Calculated properties

formula & system & theory & remark & C_Q(¹⁷O) [MHz] \\
\hline
amorphous InGaZnO4 of low density (4.75 g/cm³) & O atom (bonded to 1 In, 1 Ga and 1 Zn; 3.27 Å from the defect) at an O vacancy (charge +2; the missing O was bonded to 1 In and 2 Ga; nearest metals In at 2.0 Å, Ga at 2.7 Å, Ga at 3.0 Å, Ga at 3.2 Å and Ga at 3.7 Å) & HSE06 on r2SCAN geometries & such values missed their lab check; a learned potential made the glass; includes a lasting rearrangement of the glass & 5.46 \\